DFT results

crystal & space group & case & method & remark & result \\
\hline
pristine W(110) compared with an amorphous Si3N4 surface carrying 4.3 NH2 and 4.3 NH groups per nm² & - & initial uptake of MoCl5 after the inhibitor N,N-dimethylaniline (100 Pa; a full layer wherever it stays), precursor at 10 Pa & transition-state theory on r²SCAN+rVV10 (no better than guessing on published processes) & this method missed its lab check on sticking probabilities; first steps on ideal surfaces, not a film's selectivity; one patch of a glass that a learned potential made; the limits are for a further step that takes 1 s or no time; the slab has a lower form; this approach missed its lab check on selectivity; uptake on Si3N4 may be too high; uptake on W(110) may be too high & lower bound on log10(r_uptake on W(110) / r_uptake on Si3N4) at 550 °C -0.7; maximum log10 ratio of uptake rates, W(110) over Si3N4, at 550 °C (upper bound) 0.5 \\
clean Mo(110) surface & - & reaction C3H7Si* → C3H7* + Si* at a full inhibitor layer of trichloro(propyl)silane (bound by Si(nPr)Cl3 → SiC3H7* + 3 Cl*; 2.0 per nm²), 1.54 nm² cell & r²SCAN+rVV10 & this method missed its lab check on layers' densities and losses; other bonds change too & activation energy (E_act) 2.07 eV \\
Ru(10-11) surface reaction cyclo[CH2CH2CHCHCH]* → HCp* + H* (HCp = cyclopentadiene) & - & - & optB88-vdW//rev-vdW-DF2 & the same calculation in rev-vdW-DF2 missed its lab check & forward activation barrier from the adsorbed reactant 0.15 eV \\
ZnInGaO4 & R3m & W on In's site, ordered model, charge +3, no free-carrier scattering, 1e20 defects/cm³, averaged over directions & HSE06 (partly with r²SCAN force constants) + T-matrix and Boltzmann transport & the same calculation in r2SCAN missed its lab check on dopants that give free carriers; the defect's scattering is probably a little low; the change in the bonds probably reaches beyond the atoms calculated; the real, disordered material conducts heat much less well & lattice thermal conductivity at 300 K with a boundary scattering length of 20 nm 4.42 W/(m·K); lattice thermal conductivity at 300 K with a boundary scattering length of 100 nm 6.75 W/(m·K); lattice thermal conductivity at 300 K with a boundary scattering length of 1000 nm 10.5 W/(m·K) \\
beta-silicon nitride & - & Hf substitutional on Si (Hf(Si)), charge -1, spin 1/2, about Cs symmetry, nucleus: Si with 4 N at 1.65 to 1.75 Å, 3.06 Å from the atom with the most spin, mean of 2 alike & HSE06 & the isotropic part lacks core polarization & ²⁹Si isotropic hyperfine coupling constant -63.8 MHz; silicon-29 dipolar hyperfine coupling constant (A∥ − A_iso)/2 -3.11 MHz \\
amorphous HfO2 with 6.7 OH per nm² & - & HfI4 adsorbed on a full inhibitor layer of ethanol (bound by EtOH + OH* → C2H5O* + H2O; 5.9 per nm²), less one molecule per cell,, 1.19 nm² cell & transition-state theory on r²SCAN+rVV10 & not checked against measurements; one patch of a glass that a learned potential made; with estimated vibrations & activation energy for molecular desorption from the Arrhenius equation at 250 °C 0.65 eV; log10 of the prefactor of molecular desorption in s⁻¹ at 250 °C 17.8; lg(k_des/s⁻¹), molecular desorption, T = 150 °C 10.0; lg(k_des/s⁻¹), molecular desorption, T = 250 °C 11.5; lg(k_des/s⁻¹), molecular desorption, T = 350 °C 12.5 \\
gaseous SiMe & - & name: methylsilicon & binary-encounter-Bethe (BEB) theory on Hartree-Fock orbitals with an ωB97M-V threshold & not checked against measurements & electron-impact total ionization cross section (TICS) at 8 eV 0.311 Å²; electron-impact total ionization cross section (TICS) at 10 eV 0.885 Å²; electron-impact total ionization cross section (TICS) at 12 eV 1.66 Å²; electron-impact total ionization cross section (TICS) at 15 eV 2.59 Å²; electron-impact total ionization cross section (TICS) at 20 eV 4.30 Å²; electron-impact total ionization cross section (TICS) at 30 eV 6.28 Å² \\
the reaction PF2* → PF* + F* on Ni-terminated δ-Ni2Si(100) (axes b < a < c) & - & - & r²SCAN+rVV10//rev-vdW-DF2 & the same calculation in rev-vdW-DF2 missed its lab check & forward activation barrier from the adsorbed reactant 1.06 eV \\
gaseous Pt(O2CH) & - & name: (formato)platinum & ωB97X-D3(BJ) & - & zero point energy (ZPE) 0.630 eV; min. harmonic vib. freq. 175 cm⁻¹; maximum harmonic vibrational wavenumber 3107 cm⁻¹ \\
unsupported (010) nanosheet comprising 2 cationic layers of orthorhombic Pca21-ZrO2 & - & polar axis c, with 2 H2O taken up on each face per 27 Å² cell & HSE06 on r²SCAN+rVV10 geometries & not checked against measurements & total energy referenced to the bulk monoclinic (P21/c) crystal and isolated H2O molecules at T = 0 K 42.5 meV per cation; parent-crystal ΔE vs. bulk monoclinic (P21/c) 62.7 meV per cation \\
hydroxylated α-cristobalite SiO2(101) (single silanols, 4.9 OH/nm²) & - & N atom (in C9H24HfN3; bonded to 2 C and Hf; one of 3 alike) of the adsorbed product of the step O-H* + Hf(NEtMe)4 → O-Hf(NEtMe)3* + HNEtMe, coverage 0.61 per nm² & r²SCAN on r²SCAN+rVV10 geometries & the product may have lower forms & ground-state Bader charge of N -1.29 e; Bader charge on N in the core-hole state, including the charge of the hole -1.20 e; Bader electrons gained by the adsorbate upon core-hole creation (overestimates the charge transfer) 0.12; CLS_max − CLS_min for N 1s over like atoms (initial state) 0.37 eV \\
the reaction WO2Cl2(g) + 2 SiCl4(g) + 7 H2(g) → WSi2(s) + 10 HCl(g) + 2 H2O(g) & - & - & ωB97M(2) with measured sublimation enthalpies and rev-vdW-DF2's formation energy of the solid & the same calculation in ωB97M-V missed its lab check & change in enthalpy on reaction, ΔH, at 298 K 5.71 eV \\